Co4AgNiAl2 (space group No. 65) by GGA-PBEsol -> formation energy per atom -0.08 eV atom⁻¹
CuAl6Sb2 (space group P-62m) by r²SCAN -> volume 19.3 Å3/atom
CI4 (space group No. 121), -0.8% axial strain in the [110] direction by rev-vdW-DF2 -> calculated VBM–CBM gap 0.65 eV
Zr6CN5 (space group C2/m), +2% uniaxial strain along [010], other dimensions held by r²SCAN -> average nearest-neighbour interatomic distance 2.296 Å, minimum first-shell distance around Zr 2.273 Å, longest Zr bond length in the first coordination shell 2.363 Å
NiPt5Cu4 (space group No. 123) by PBEsol+DMFT -> calculated VBM–CBM gap 0.00 eV
ZnMnF6 (space group No. 149) by vdW-DF-cx -> net magnetic moment μ 0.38 Bohr magnetons per atom; vs measured: ZnMnF6 (phase not stated): saturation moment per atom 0.359 μB (4.2 K)
Na2Li2SeTe (space group No. 99) by SevenNet-0 (machine-learned potential) -> volume 22.8 Å3/atom
CI3F3Ge (space group No. 12) by rVV10 -> electron band mass 1.03 m₀
C6H14O5 (space group No. 5), at 3 GPa by HSE06+D3(BJ) -> electron band mass 2.89 m₀
Ca4TiSiO8 (space group No. 65) by SevenNet-0 (machine-learned potential) (remark: without LO-TO splitting) -> highest optical phonon frequency at Γ 848 cm-1
CrCo7 (space group No. 123), biaxially strained by -1.5% in the (001) plane by TASK -> near-Fermi-level density of states (DOS, window half-width ≈ 0.2 eV) 0.965 states/eV per atom, spin polarization around the Fermi energy -16.48 %, max. atomic spin moment ms 2.523 μ_B
Ca5CrSe6 (space group No. 12) by GGA-PBEsol -> volume 24.1 Å3/atom
VCd (space group P21/m) by mBEEF (remark: doubtful) -> near-Fermi-level density of states (DOS, window half-width ≈ 0.2 eV) 0.684 states/eV per atom, mean carrier speed at the Fermi energy 3.689 10⁵ m/s
CsSrBi (space group P4/nmm), at 3 GPa by GGA-PBEsol -> electron band mass 0.18 m₀
Sc3IrRhGa (space group No. 139), keeping the Sc3IrRhSn lattice by r²SCAN -> average nearest-neighbour interatomic distance 2.862 Å, average nearest-neighbor distance at the 12-coordinate Ga site 3.138 Å
MgTaPtAu (space group No. 99) by r²SCAN -> formation energy per atom -0.53 eV atom⁻¹
Hf2CuCo3 (space group No. 194) by PET-OMat-S (machine-learned potential) -> formation energy per atom -0.29 eV atom⁻¹
Cu2Au3Ge (space group No. 65), keeping the Cu2Au3Sn lattice by GGA-PBEsol -> K0 105 GPa
Al2TeSe (space group No. 186) by PET-MAD-S 1.6+D3(BJ) (machine-learned potential) -> volume 27.9 Å3/atom
NpCuAsO (space group No. 129) by MACE-MPA-0 (machine-learned potential) -> lowest zone-center optical phonon frequency (negative if imaginary) 71.23 cm-1
PbSn2ZnSe4 (space group No. 99) by PET-MAD-S 1.6 (machine-learned potential) -> volume 26.3 Å3/atom
MnBr2 (space group No. 12) by rVV10 -> a-axis lattice constant 6.703 Å, b-axis lattice constant 3.868 Å, unit-cell edge length c 6.173 Å, theoretical density 4.456 g/cm^3, average nearest-neighbour interatomic distance 2.702 Å, cell angle beta (conventional cell) 90.22 deg; vs measured: MnBr2 (CdI2 type, P-3m1): density 4.385 g/cm³ (298 K, pycnometry in toluene)
Y2ScAlO6 (space group No. 148) by PBE0 -> calculated direct band gap 6.939 eV
YbPt5 (space group No. 191) by GGA-PBEsol (remark: 4f levels left out) -> calculated VBM–CBM gap 0.00 eV